Computed values

Compound	Case	Theory	Result
HfI4···SiF2 reactant complex on the gas-phase insertion pathway to Hf(SiF2I)I3	total electron spin 0	ωB97X-D3(BJ)	r(Hf–I) of the scissile bond 2.78 Å; Mayer bond order (MBO) of the Hf–I bond cleaved during the reaction 0.79; r_Hf–Si (bond formed during the reaction) 3.52 Å; Mayer bond order of the new Hf–Si bond made by the reaction 0.03; r_Si–I (bond formed during the reaction) 2.82 Å; Mayer bond order of the new Si–I bond made by the reaction 0.54
the transition state of the gas-phase ligand exchange HfI4 + SiH(CH3)3 → HfHI3 + SiI(CH3)3	singlet path	ωB97X-D3(BJ)	Hf-I distance (breaking bond) 2.83 Å; Mayer bond index of the breaking Hf···I bond 0.67; Si-H distance (breaking bond) 1.82 Å; Mayer bond index of the breaking Si···H bond 0.28; forming Hf–H bond length 1.86 Å; Mayer bond index for the forming Hf-H bond 0.60